Computed values

HSE06 on r2SCAN+rVV10 geometries run on centrosymmetric orthorhombic (Pbcn) HfO2 with Ti dopants on 3.12% of the metal sites, unstressed, disorder represented by a single Hf31TiO64 quasirandom cell (remark: not checked against measurements) finished: HOMO offset relative to the polar orthorhombic Pca2_1 phase, with levels aligned at the anions = -0.39 eV, ΔE_C relative to the polar Pca21 phase (aligned at the anions) = 0.23 eV
DFT-r2SCAN run on Ga2Se3 monolayer (α-In2Se3 prototype), biaxial strain: -1%, starting geometry for relaxation: polar, metal coordination: 4 (bottom), 6 (top) (remark: not checked against measurements) finished: calculated band-gap energy = 1.47 eV
ωB97M-V//ωB97X-D3(BJ) run on reactant complex of the gas-phase abstraction Ni(dmap)2 + OH → Ni(CH3N(CH3)CH2CH(CH2)O)(dmap) + H2O, doublet; dmap: 1-dimethylamino-2-propoxide (remark: not checked against measurements) finished: enthalpy change from the free reactants at 298 K = -136.8 kJ mol⁻¹
DFT (LDA) run on vdW stack of 4 MoSe2 monolayers in an AbA/BcB/CbC/AcA arrangement, stacking sequence read from the bottom up, capital letters denote anions (remark: not checked against measurements) finished: change in average atomic-site electrostatic potential from layer 1 to layer 2 (numbered from the bottom up) = -52.1 mV, change in average atomic-site electrostatic potential from layer 2 to layer 3 (numbered from the bottom up) = 0.0 mV, change in average atomic-site electrostatic potential from layer 3 to layer 4 (numbered from the bottom up) = 52.1 mV
transition-state theory on HSE06-D3(BJ)//r2SCAN+rVV10 run on methylated a-SiO2 (SiOCH model) with 2.8 Si-CH3 and 1.4 OH per nm², HfCl4 adsorbed, A = 1.45 nm² per cell (remark: not checked against measurements; one patch of a glass that a learned potential made; the slab may have a lower form) finished: molecular desorption activation energy from the local Arrhenius slope at 250 °C = 0.98 eV, log10 k_des (k_des in s⁻¹) for desorption of the intact molecule at 150 °C = 5.1, log10 k_des (k_des in s⁻¹) for desorption of the intact molecule at 250 °C = 7.3, log10 k_des (k_des in s⁻¹) for desorption of the intact molecule at 350 °C = 8.8, log10 k_des (k_des in s⁻¹) for desorption of the intact molecule at 450 °C = 9.9
r2SCAN-D4//ωB97X-D3(BJ) run on the gas-phase dissociative electron attachment e⁻ + HfCl(NMe2)2 → HfCl(NMe2)⁻ + NMe2 (remark: not checked against measurements) finished: 0 K thermochemical threshold energy = 3.36 eV
binary-encounter-Bethe (BEB) theory on Hartree-Fock orbitals with an ωB97M-V threshold run on gaseous Zn(acac), name: (acetylacetonato)zinc (remark: not checked against measurements) finished: Maxwellian electron-impact ionization rate coefficient at T_e = 2 eV = 7.1e-16 m³/s, Maxwellian electron-impact ionization rate coefficient at T_e = 3 eV = 4.1e-15 m³/s, Maxwellian electron-impact ionization rate coefficient at T_e = 5 eV = 2.2e-14 m³/s, Maxwellian electron-impact ionization rate coefficient at T_e = 10 eV = 1.1e-13 m³/s
DFT-r2SCAN run on polar orthorhombic (Pca21) Hf0.5Zr0.5O2 with Sc on 6.25% of the cation sites and compensating vacancies on 1.56% of the O sites, (001) film at -1% biaxial strain, one quasi-random Hf15Zr15Sc2O63 cell, uniform polarization reversal with the polar and spacer layers swapping roles (remark: not checked against measurements) finished: ferroelectric switching barrier = 55.4 meV per formula unit, reaction energy of polarization switching, E_final − E_initial, without dopant rearrangement = 15.2 meV per formula unit, half the switched polarization along c = 51.2 μC cm⁻²
ωB97M-V//r2SCAN+rVV10 run on amorphous Si3N4 with 4.3 NH2 and 4.3 NH per nm², reaction N-H* + Hf(NMe2)4 → N-Hf(NMe2)3* + HNMe2 (first ligand exchange), 1.16 nm² cell (remark: not checked against measurements; one patch of a glass that a learned potential made) finished: E(separated products, best site found) − E(separated reactants) = -1.42 eV
DFT-HSE06 run on B3 AlP, Fe_Al (remark: a further charge may be stable; this method missed its lab check) finished: maximum stable charge state = 0.00 e, lowest thermodynamically stable charge state = -1 e
DD-PBE0 on HSE06 geometries run on monoclinic HfO2, Mo_i, charge -1, spin 1/2, about C1 symmetry, nucleus: Hf with 7 O at 2.03 to 2.26 Å, 3.59 Å from the atom with the most spin (remark: hardly checked against measurements for such a metal; the isotropic part lacks core polarization) finished: ¹⁷⁷Hf isotropic hyperfine parameter a_iso = 6.64 MHz, dipolar ¹⁷⁷Hf hyperfine coupling constant T (A∥ = a_iso + 2T) = 0.60 MHz
optB88-vdW//rev-vdW-DF2 run on reaction Mo(CH3C(CH2)(CH3)N)((CH3)3CN)* → Mo((CH3)3CN)* + CH3C(CH2)(CH3)N* on Mo/N-terminated β-Mo2N(001) (remark: the same calculation in rev-vdW-DF2 missed its lab check; the program warned about an electronic state) finished: energy barrier for the surface reaction from the adsorbed initial state = 1.55 eV
B2GP-PLYP-D3(BJ)//ωB97X-D3(BJ) run on reaction SO3(g) → SO2(g) + O(g) (remark: not checked against measurements) finished: energy required to break the bond at T = 0 K = 3.38 eV
a collision-limit estimate on ωB97M(2)//PBE0-D3(BJ) run on gas-phase reaction [InMe2(NEtMe)]2 → 2 InMe2(NEtMe) (remark: not checked against measurements) finished: upper bound on log10(k∞/s⁻¹) at 200 °C = -1.8, upper bound on log10(k∞/s⁻¹) at 300 °C = 2.1, upper bound on log10(k∞/s⁻¹) at 400 °C = 4.8
r2SCAN + Boltzmann transport with a constant mean free path run on YPd [Cmcm], r2SCAN structure, axes a < c < b (remark: not checked against measurements) finished: orbital MR (B ⊥ I, Bλ = 100 T nm, three-axis average) = 0.60 %, orbital MR (B ⊥ I, Bλ = 1000 T nm, three-axis average) = 23 %, orbital Δρ/ρ (B ∥ I, three-axis average, Bℓ = 100 T nm) = 0.30 %, orbital Δρ/ρ (B ∥ I, three-axis average, Bℓ = 1000 T nm) = 12 %
scalar-relativistic ωB97M-V run on isolated neutral Cl–Co atom pair, lowest-energy electronic solution found, classical scattering integral over the repulsive part of the pair potential, energy as E_CM (remark: not checked against measurements) finished: diffusion cross-section Q⁽¹⁾ at E = 100 eV = 2.94 Å², diffusion cross-section Q⁽¹⁾ at E = 300 eV = 1.77 Å², diffusion cross-section Q⁽¹⁾ at E = 1000 eV = 0.935 Å², diffusion cross-section Q⁽¹⁾ at E = 3000 eV = 0.441 Å²
r2SCAN+rVV10 run on amorphous Al2O3 with 7.2 OH per nm², reaction O-H* + Mo(NtBu)2(NMe2)2 → O-Mo(NtBu)2(NMe2)* + HNMe2 (Mo(NtBu)2(NMe2)2 = bis(tert-butylimido)bis(dimethylamido)molybdenum) at a full inhibitor layer of bis(dimethylamino)dimethylsilane (bound by SiMe2(NMe2)2 + H* → SiC4H12N* + C2H7N; 1.8 per nm²), 1.11 nm² cell (remark: not checked against measurements; an unconfirmed saddle; one patch of a glass that a learned potential made; the slab has a lower form) finished: transition-state energy relative to the separated reactants = 0.53 eV, transition-state energy difference between the inhibited and uninhibited surfaces (inhibited − uninhibited, each at its best site) = 1.71 eV
LAK run on LaPt2B [No. 180], DFT-r2SCAN optimised crystal structure finished: ballistic conductance per unit area across the (0001) plane = 0.295 ×10¹⁵ S/m², ballistic conductance per unit area across the (10-10) plane = 0.224 ×10¹⁵ S/m², ballistic conductance per unit area across the (11-20) plane = 0.226 ×10¹⁵ S/m², ballistic conductance per unit area across the (10-11) plane = 0.251 ×10¹⁵ S/m²
r2SCAN+rVV10 run on (2×1)-reconstructed Ge(100) surface with each dimer atom capped by a single Br, etch step (*Ge)2GeBr2 + HF(g) → (*Ge)GeBr2F + *GeH (HF breaking the Ge-Ge back bond; once the site has reacted with 1 Br2), simulation cell of 1.28 nm² (remark: includes the strain of a crowded layer; its k-points omit Γ, so the gap may be too wide) finished: calculated initial thin-slab band gap including surface states = 1.07 eV
r2SCAN-D4//PBE0-D3(BJ) run on gas-phase reaction ZnMe(NEtMe) → ZnHMe + MeN=CHMe (remark: not checked against measurements) finished: ΔH_rxn at 298 K = 91.9 kJ mol⁻¹
rev-vdW-DF2 run on few-layer WS2 (N = 3, stacking order AbA BcB AbA), notation starts at the bottom, capitals mark anions, charge added by symmetric dual gating, carriers thermalized at 300 K, structure kept fixed (remark: not checked against measurements) finished: share of the doped holes in layer 1 from the bottom at p_2D = 0.3×10¹³ cm⁻² = 0.20, share of the doped holes in layer 2 from the bottom at p_2D = 0.3×10¹³ cm⁻² = 0.60, share of the doped holes in layer 3 from the bottom at p_2D = 0.3×10¹³ cm⁻² = 0.20, fraction of carriers in layer 1 from the bottom at an electron density of 0.3×10¹³ cm⁻² = 0.31, fraction of carriers in layer 2 from the bottom at an electron density of 0.3×10¹³ cm⁻² = 0.38, fraction of carriers in layer 3 from the bottom at an electron density of 0.3×10¹³ cm⁻² = 0.31
PBE0-D3(BJ)//ωB97X-D3(BJ) run on the gas-phase dissociation BCl2(OtBu) → BCl(OtBu) + Cl (remark: not checked against measurements) finished: energy required to break the bond at T = 0 K = 4.98 eV
HSE06 on r2SCAN geometries run on amorphous indium gallium oxide with an atomic In:Ga ratio of 3:1, O atom (neighbours Ga at 2.02 Å (which has 4 O), In at 2.16 Å (5 O), In at 2.22 Å (5 O), In at 2.26 Å (5 O); 2.65 Å from the defect) at an O vacancy (charge +1; the missing O was bonded to 4 In; nearest metals In at 2.2 Å, In at 2.3 Å, In at 2.3 Å, In at 2.4 Å and In at 3.6 Å) (remark: a learned potential made the glass; it may ionize in a larger cell; this form is never the stable one in HSE06) finished: site-projected s spin magnetisation (PAW sphere) = 0.008 electrons, l = 1 projected spin population in the atom's PAW augmentation sphere = 0.032 electrons
DFT-HSE06 run on near-interface oxygen vacancy in a-HfO2/a-InGaZnO4, 0.1 Å into the amorphous InGaZnO4 from interface 2, total charge +2, reaction: H in the O vacancy + H on a nearby anion → the vacancy + H2 (remark: one path at one site in one model; not checked against measurements) finished: energy of the transition state relative to the final state = 0.13 eV
PBEsol ΔSCF on r2SCAN+rVV10 geometries run on silicon (100) surface (2×1) whose dimers each carry one hydrogen atom and one OH group, with all the groups on the same side of the row, O atom (in C2HF3O2; bonded to H and C) of reacted CF3COOH (inserted into a surface Si-Si bond), coverage 0.85 × 10¹⁴ cm⁻² (remark: not checked against measurements; other products may be lower) finished: O 1s core-level shift (CLS) from the O with H and C as bonded neighbors in an isolated CF3COOH molecule = -3.62 eV
RPBE//r2SCAN+rVV10 run on clean Si(001)-2×1, with its top layer of Sb, reaction Ga (adatom) + Sb (top layer) → Ga (top layer) + Sb (adatom) (incorporation of an adatom), in-plane supercell area of 2.36 nm² (remark: not checked against measurements) finished: incorporation energy (negative if favourable) = 0.08 eV
r2SCAN-D4//ωB97X-D3(BJ) run on gas-phase ion-pair formation e⁻ + Hf(NHMe)(OMe)3 → Hf(NHMe)(OMe)2⁺ + OCH3⁻ + e⁻ (remark: not checked against measurements) finished: 0 K thermochemical threshold energy = 9.26 eV
DFT-r2SCAN run on Cu [No. 225], cleavage fracture on a (111) plane decorated with Ru_Cu substitutional defects, 4.52 Ru atoms/nm² (1 per 4 primitive surface cells), charge-neutral supercell, cleaved between atomic layers 2.06 Å apart (remark: not checked against measurements) finished: relaxed cleavage energy (sum over both faces) = 3.39 J m⁻²
scalar-relativistic r2SCAN run on an isolated pair of neutral O and Co atoms, lowest electronic state found, the interaction energy over the bare nuclei's repulsion (remark: not checked against measurements; r2SCAN's free Co atom has a configuration that isn't the lowest in CCSD(T)) finished: screening function Φ(R = 0.7 Å) = 0.0258, screening function Φ(R = 0.8 Å) = 0.0165, screening function Φ(R = 0.9 Å) = 0.0104, screening function Φ(R = 1 Å) = 0.00610, screening function Φ(R = 1.1 Å) = 0.00297, screening function Φ(R = 1.2 Å) = 0.000788
r2SCAN on r2SCAN+rVV10 geometries run on vitreous Hf2Si2O5N2, reaction Hf-O + H2O → Hf-OH + H-O of one molecule with one Hf-O bond, min. found across such bonds (remark: barely checked against measurements; a learned potential made the glass; probably about 0.2 eV too low, to judge by coupled cluster on molecules; the search is unsure in glasses with a metal; the attacked bond doesn't fully break) finished: TS energy (relative to the isolated molecule and bare glass) = -0.76 eV
RPBE run on TiSi2 [Cmcm], Si vacancy (remark: the same calculation in r2SCAN missed its lab check on diffusion in compounds) finished: effective energy of formation of the defect at 300 °C, stoichiometric crystal = 0.81 eV
RPBE//rev-vdW-DF2 run on CH3C(C)C(CH2)O + O → CH3C(C)C(CH)O + OH reaction with all species adsorbed on Ru(0001) finished: activation energy relative to the separately adsorbed reactants = 1.90 eV